Calculated properties

r2SCAN+rVV10 predicts that TlSbSe2 (R3m) has an enthalpy of formation of -0.37 eV atom⁻¹. DFT-r2SCAN gives RhBe3Zn2 (R3m) (no spin) an enthalpy of formation of -0.27 eV atom⁻¹.